Calculated properties

Calculations on HfCl4 adsorbed on a full inhibitor layer of tris(dimethylamino)(methyl)silane (bound by SiMe(NMe2)3 + H* → SiC5H15N2* + C2H7N; 1.4 per nm²), less one molecule per cell, on amorphous SiO2 with 4.1 OH per 100 Å² of surface (surface cell area 1.45 nm²) with ωB97M-V//r2SCAN+rVV10 (remark: not checked against measurements; one patch of a glass that a learned potential made; the slab has a lower form) yield a molecular ΔE_ads (negative for binding) of -1.58 eV.